Formula & Symmetry & System & Theory & Remark & Volume [A^3/atom] \\
\hline
B2AsP & R3m, rhombohedral & (4+4) SL & r2SCAN meta-GGA & - & 12.7 \\
RbAgC2 & P4/mmm, tetragonal & - & DFT-LDA & - & 24.5 \\
BeHgGe2P4 & I-4 & - & MS0 & - & 19.6 \\
SrCaNBr & R3m & - & r2SCAN meta-GGA & - & 22.5 \\
HgMn3STe3 & Amm2, orthorhombic & - & HSE06 hybrid DFT & not the ground state & 30.9 \\
InAl2As3 & Imm2, orthorhombic & P = 4 GPa & PET-OMat-S+D3(BJ) (machine-learned potential) & - & 23.2 \\
VNb & Cmmm, orthorhombic & - & DFT-LDA & - & 14.9 \\
AgVF6 & C2/m, monoclinic & -1% uniaxial strain parallel to [010] & GGA-PBEsol & - & 15.9 \\
Sc2NiGa3 & P3m1, trigonal & - & GGA-PBEsol & - & 16.5 \\
Al5As2P3 & R3m & +0.75% biaxial strain in the (0001) plane & HSE06 hybrid DFT & - & 21.7 \\
Li2CdSiS2Te2 & Fmm2, orthorhombic & - & r2SCAN meta-GGA & - & 25.2 \\
Ca3GaAsO3 & P6_3/mmc, hexagonal & - & DFT-LDA & - & 19.3 \\